Calculated properties

compound; space group; system; theory; remark; result
monoclinic HfO₂; -; Au(Hf), net spin 1 μB at charge 0 and 0 μB at charge -1; HSE; one charge is never the lowest (negative U); "acceptor ionization energy (0/−) 1.13 eV; (0/−) defect level below the bottom of the conduction band 4.59 eV"
pristine TiN(100); -; "O atom (bonded to C; 5.3 Å above the adsorbate-free surface's top heavy atom) of intact adsorbed Mo(CO)6, coverage 0.86 per nm²"; PBEsol ΔSCF on r²SCAN+rVV10 geometries; "not checked against measurements; a charge-transfer final state, so the main line may lie higher"; O 1s XPS chemical shift (work function of the adsorbate-free surface added) from O bound to C in gas-phase molybdenum hexacarbonyl -3.30 eV
GaP; F-43m; in tension along [110], other stresses relaxed; r²SCAN; -; "transverse strain ε_[001] under an applied tensile strain of 1% -0.4 %; transverse strain ε_[001] under an applied tensile strain of 2.5% -1.1 %; transverse strain ε_[001] under an applied tensile strain of 5% -2.1 %; transverse strain ε_[001] under an applied tensile strain of 7.5% -3.3 %; transverse strain ε_[001] under an applied tensile strain of 10% -4.4 %; transverse strain ε_[001] under an applied tensile strain of 12.5% -5.6 %"
bare CoSi2(111), ending in a Si-Co-Si trilayer; -; "Hf atom (in Cl3Hf; bonded to 3 Cl, and to 4 Si and 3 Co of the surface) of reacted HfCl4 (split into Cl3Hf (on Co and Si) and Cl (on Co and Si)), coverage 0.91 per nm²"; PBEsol ΔSCF on r²SCAN+rVV10 geometries; "not checked against measurements; other products may be lower; less sure for a transition metal in a compound"; Hf 4f7/2 binding energy shift relative to Hf bonded to 4 Cl in gas-phase HfCl₄, with the work function of the adsorbate-free surface added -3.23 eV
gaseous IrCp2⁻; -; anion of: bis(cyclopentadienyl)iridium; ωB97M-V//ωB97X-D3(BJ); -; spin multiplicity of the ground state 1
H/δ-Ni₂Si(100), Ni-terminated, axes b < a < c; -; 1.05 nm² cell; rev-vdW-DF2; "not checked against measurements; the surface itself rearranges; at best metastable in rev-vdW-DF2"; E_form per adsorbate (mean, 23.9 nm⁻², H₂(g) reference) 0.12 eV
B11 TiAu; -; r2SCAN structure; HSE; -; average carrier speed at the Fermi level 5.83 ×10⁵ m/s
amorphous Al₂O₃ with 7.2×10¹⁴ OH/cm²; -; "reaction CHO2* + H* → HCOOH at a full inhibitor layer of HCOOH (bound by HCOOH + OH* → CHO2* + H2O; 4.5 per nm²), 1.11 nm² cell"; transition-state theory on rev-vdW-DF2//r²SCAN+rVV10; "r2SCAN+rVV10 missed its lab check on layers' densities and losses; one patch of a glass that a learned potential made; other bonds change too; the slab has a lower form"; "Arrhenius Ea,fwd at 250 °C 0.96 eV; 250 °C rate constant in the forward direction, as log10(k/s⁻¹) 4.2; log10 of the backward rate constant (s⁻¹) at 250 °C 12.5"
methylated a-SiO₂ slab modeling SiOCH, bearing 2.8 Si-CH₃ groups and 1.4 OH groups per nm²; -; "H2 adsorbed on a full inhibitor layer of (diethylamino)trimethylsilane (bound by SiMe3(NEt2) + H* → SiC3H9* + C4H11N; 0.7 per nm²), 1.45 nm² cell"; transition-state theory on optB88-vdW//r²SCAN+rVV10; "r2SCAN+rVV10 missed its lab check on layers' densities and losses; one patch of a glass that a learned potential made; the slab may have a lower form"; "Arrhenius desorption activation energy of the intact molecule at 250 °C 0.02 eV; log10(k_des/s⁻¹) for molecular desorption at 150 °C 12.5; log10(k_des/s⁻¹) for molecular desorption at 250 °C 12.5; log10(k_des/s⁻¹) for molecular desorption at 350 °C 12.6; log10(k_des/s⁻¹) for molecular desorption at 450 °C 12.5"
bare W(110) versus amorphous Si₃N₄ with 4.3 NH₂ and 4.3 NH per nm²; -; "initial uptake of MoCl5 after the inhibitor (dimethylamino)trimethylsilane (100 Pa; a full layer wherever it stays), precursor at 10 Pa"; transition-state theory on rev-vdW-DF2//r²SCAN+rVV10 (no better than guessing on published processes); "this method missed its lab check on sticking probabilities; first steps on ideal surfaces, not a film's selectivity; one patch of a glass that a learned potential made; the limits are for a further step that takes 1 s or no time; the slab has a lower form; this approach missed its lab check on selectivity; uptake on Si3N4 may be too high; uptake on W(110) may be too high"; "lower limit of log10 r_uptake(W(110)) − log10 r_uptake(Si₃N₄) at 550 °C 0.4; upper end of the range of log10(rate on W(110) / rate on Si₃N₄) for uptake at 550 °C 1.4"
Si-terminated tetragonal MoSi₂(112) with subsurface interstitial O; -; the most weakly bound atom of an adsorbed layer of 4.8 O atoms/nm² (4 per cell), with the others left on the surface, most stable site up to 2.15 Å deep; BEEF-vdW on rescaled rev-vdW-DF2 geometries; the same calculation in rev-vdW-DF2 missed its lab check on pure metals; relative energy (on-surface oxygen taken as zero) 2.36 eV
non-polar orthorhombic (Pbcn) HfO2 with Zr on 50% of the cation sites, with the dopants filling adjacent cation planes in turn, normal to the polar phase's b axis; -; stress-free, Hf16Zr16O64 cell; r²SCAN; -; "smallest of the three pseudocubic lattice parameters 4.946 angstrom; pseudocubic lattice parameter bpc, with apc ≤ bpc ≤ cpc 5.228 angstrom; long-axis lattice parameter of the pseudocubic cell 5.732 angstrom"
single Sn adatom on a defect-free, free-standing h-BN monolayer; -; at the transition state for passing through; r²SCAN+rVV10; -; "atom-to-midplane distance of the sheet 0.82 angstrom; Bader partial charge of tin 1.22 e; Hirshfeld atomic spin moment, Sn 0.00 Bohr magnetons; spin moment of the whole cell (N↑ − N↓) 0 Bohr magnetons; nearest-neighbour Sn–N distance 2.00 angstrom; nearest-neighbour Sn–B distance 2.10 angstrom"
3C-SiC; F-43m; Ni(C), neutral, 1e20 defects/cm³; HSE06 (partly with r²SCAN force constants) + T-matrix and Boltzmann transport; "the same calculation in r2SCAN missed its lab check; may not be converged in the phonon mesh; from a small supercell, whose images affect the defect strongly"; "phonon thermal conductivity at 300 K with the defect's mass mismatch but unchanged force constants 277 W m⁻¹ K⁻¹; κ_lat at 300 K with the defect modeled as a pure force-constant perturbation 149 W m⁻¹ K⁻¹"
non-crystalline TiO₂; -; reaction Ti-O + NH3 → Ti-NH2 + H-O of one molecule with one Ti-O bond, at the bond with the lowest transition state found; PBE0-D3(BJ) on r²SCAN+rVV10 geometries; "barely checked against measurements; a learned potential made the glass; probably about 0.2 eV too low, to judge by coupled cluster on molecules; the search is unsure in glasses with a metal; the attacked bond doesn't fully break"; E_act with respect to the molecule's most favorable state next to the bond 1.02 eV
amorphous In-Zn oxide (In:Zn = 1:5); -; "11 O atoms (those within 4 Å of the defect) at an O vacancy (charge 0; the missing O was bonded to 4 Zn; nearest metals Zn at 1.4 Å, Zn at 1.7 Å, Zn at 2.1 Å, Zn at 2.5 Å and Zn at 3.6 Å)"; r²SCAN; "not checked against measurements; a learned potential made the glass"; average initial-state O 1s core-level binding energy shift relative to the same atoms in the defect-free structure 0.18 eV
an extra Ge atom in organosilicate glass (SiCOH) with two methyl groups to three Si; -; charge +2, Fermi level at mid-gap, mean over cells' lowest sites; DD-PBE0 on r²SCAN geometries; "not checked against measurements; the glass is a bond-switching model"; insertion energy relative to an isolated Ge atom 0.17 eV
substrate-free ZrO₂ film 4 cation layers thick, cut parallel to the (011) plane of the monoclinic P21/c crystal; -; bare; one-shot HSE06 on r²SCAN+rVV10 orbitals and geometries; "this method missed its lab check; the k-mesh can miss a band edge"; mean bulk-based ionization potential (IP) of the top and bottom surfaces 7.06 eV
first transition state in the aqueous cleavage of the Si-N bond of Si(NH2)2(OH)-N(SiH3)2 (a cluster model of silicon nitride) by HF with H3O⁺; -; "3 further explicit waters, etchant at 1 mol/L, its parts already together, associative path; at this point: Si-F forms and H transfer"; ωB97M-V/SMD//B3LYP-D4; -; "Si-N Wiberg bond order (bond to the leaving group) 0.75; q_IAO(central Si) 1.79 e; intrinsic atomic orbital (IAO) charge of the departing nitrogen -1.33 e; Si-F Wiberg bond order (forming bond) 0.14"
AlHBr adsorbed on the Al/Sc-terminated Al₃Sc(111) surface; -; -; rev-vdW-DF2; -; "minimum adsorbate–surface Al–Sc distance 2.68 angstrom; d_min(Al_ads-Al_surf) 2.69 angstrom; minimum adsorbate–surface H–Sc distance 2.04 angstrom; Al–Br bond length in the adsorbate 2.27 angstrom; Al–H bond length in the adsorbate 1.68 angstrom"
BH₃ on (CH₃)₃CN/Mo(110) at a precoverage of 2.9 (CH₃)₃CN/nm²; -; 1.75 nm² cell; optB88-vdW//rev-vdW-DF2; "the same calculation in rev-vdW-DF2 missed its lab check on clean surfaces; the clean surface's cell may differ in width"; adsorption energy difference from the bare surface (positive if weaker) 0.08 eV
electron-attachment-induced cleavage of vapor-phase NbFCl₃ into neutral NbFCl₂ and the atomic chlorine anion; -; -; B2GP-PLYP-D3(BJ)//ωB97X-D3(BJ); not checked against measurements; thermodynamic threshold energy at 0 K 0.58 eV
SiO₂/strained-Si₀.₅Ge₀.₅(001) (in-plane lattice constant of Si); -; "O atom (bonded to 2 Si at 1.57 to 1.75 Å with an angle of 136°; 2.3 Å from the defect's centre; 3.1 Å into the amorphous SiO2 from the interface) at interstitial H (charge -1; 4.5 Å into the amorphous SiO2 from the interface) in a stack"; r²SCAN ΔSCF on HSE06 geometries; "atoms' shifts narrowly missed their lab check; one small model of the interface; the alloy is an ordered stand-in"; O 1s core-level shift with respect to the mean binding energy in the interior of a-SiO₂ without the defect -2.67 eV
transition state of the gas-phase reaction HfCpCl3 + SiF(OH)(OSiH3)2 → Hf(OSiF(OSiH3)2)Cl3 + CpH; -; "singlet path; second reactant: a molecular model of a silanol beside a fluoride; surface modeled: silica"; ωB97X-D3(BJ); another of the model's groups binds in the highest saddle, which may lie too low; "absolute value of the imaginary frequency 1246 1/cm; bond length d_Hf–Si of the additional bond between the two reacting species 3.56 angstrom; MBO(Hf–Si) for the additional bond between reactants 1 and 2 0.13; bond length d_Hf–H of the additional bond between the two reacting species 2.37 angstrom; MBO(Hf–H) for the additional bond between reactants 1 and 2 0.18; Hirshfeld charge of the first reactant fragment 0.03 e"
gas-phase reaction SiBrI3 → SiBrI + I2; -; -; PBE0-D3(BJ); not checked against measurements; "enthalpy of reaction at 298 K 286.0 kJ mol⁻¹; entropy of reaction at 298 K and 1 bar 172 J/(mol K)"
[MoCl(OH)₄(H₂O)]- (solvent: water); -; distorted octahedral, triplet; ωB97M-V/SMD//B3LYP-D4 with no outer waters; -; "E_HOMO -7.884 eV; energy of the lowest unoccupied molecular orbital (which may be diffuse) 0.683 eV; Gibbs energy of solvation in a continuum solvent -311.2 kJ mol⁻¹; dipole moment about the center of mass 7.32 D"
L12 Pt₃Zn; -; -; PBEsol + Boltzmann transport with electron-phonon scattering; the same calculation in r2SCAN missed its lab check on Hall coefficients for a constant mean free path; "ordinary Hall coefficient for ωcτ ≪ 1 at 295 K (RH < 0 for electrons) 0.880 ×10⁻¹⁰ m³/C; lattice-scattering-limited Hall mobility at 295 K 6.6 cm² V⁻¹ s⁻¹"
cyclo[C(CH₂CH₃)(SiI₃)CHCHCHCH] adsorbate on the Ru/Si-terminated (110) facet of RuSi (CsCl type); -; -; rev-vdW-DF2; -; "change in zero-point energy upon adsorption 0.01 eV; net QTAIM charge on the adsorbate 0.13 e; ΔΦ_ads at an area of 1.7 nm² per adsorbate -0.82 eV; wavenumber of the stiffest harmonic adsorbate mode 3133 1/cm"
In-Ga-Zn oxide (amorphous, 3:1:1 metal atomic ratio); -; "In atom (with a share of the trapped electrons; neighbours O at 2.13, 2.13 and 2.49 Å; nearest metal In at 2.95 Å; 2.92 Å from the defect) at interstitial H (charge -1; as a hydroxyl; nearest metals In at 2.7 Å, In at 2.7 Å, In at 2.9 Å, In at 3.0 Å and Ga at 3.0 Å)"; r²SCAN; "such values missed their lab check, which had only other elements; a learned potential made the glass; metals trap two of the electrons, and in HSE06 such forms are almost never as stable as charge +1"; "¹¹⁵In quadrupolar coupling constant C_Q 383 MHz; quadrupolar asymmetry 0.51"
loss of one H atom from adsorbed CH₃CH₂CH₂CH₂ to the Co/Si-terminated CoSi(100) surface, leaving CH₃CH₂CH₂CH* and H*; -; -; rev-vdW-DF2; not checked against measurements; reaction energy with each species adsorbed separately 0.43 eV
coherent, periodic multilayer of rock-salt-type MgO and BeO with layers parallel to (111); -; 2 and 1 cation planes in turn, stress-free, space group Pc, pseudocubic axes a ≤ b ≤ c; LDA; "not checked against measurements; the rock-salt cell is probably only metastable; the rock-salt cell is far from its ideal form; functionals give different space groups"; "unit-cell edge length a 4.142 angstrom; lattice parameter b 4.142 angstrom; length of lattice vector c 4.161 angstrom; volume per formula unit 17.83 Å^3; maximum deviation of the cell angles from 90° 2.5 degrees"
Ni_2 cluster on the clean GaAs(110) surface; -; lowest form found, including any reaction with the surface; rev-vdW-DF2; "the same calculation in r2SCAN+rVV10 missed its lab check; an atom lies within the surface; it reacts with the surface, and a lower structure may well be missing; the program warned about an electronic state"; binding energy per atom relative to free atoms (positive = bound) 3.92 eV